First-principles data

r2SCAN predicts that hexagonal intermetallic Li$_3$CaCu$_2$ (P6/mmm, hexagonal) has a formation energy of 0.03 eV/atom.